Within HSE06, a •N≡Ga2Al dangling bond with the N replaced by O, near the interface of Si3N4 on polar-face Al0.25Ga0.75N (1.1 Å from the Si3N4/N-face Al0.25Ga0.75N(000-1) interface (interface 2), on the Al0.25Ga0.75N side) (remark: one site in one model; not checked against measurements) is found to have a passivation reaction energy (negative if exothermic) exchanging atoms with O2 molecules and N2 molecules (Fermi level at mid-gap of Al0.25Ga0.75N) of -4.37 eV.

Within PBEsol on rescaled r²SCAN geometries, the F_i defect in ZrC (zirconium carbide) (Fm-3m) (alternative low-energy site, F kicks out a host C atom and occupies its site, coordinated by 6 Zr and 1 C, 0.21 Å from the nearest ideal C position, with host C displaced off-lattice) (remark: not checked against measurements) is found to have a relative energy (above r2SCAN's most stable site, which has F next to 6 Zr and 1 C, host C displaced off the lattice sites; without zero-point energy) of 0.57 eV.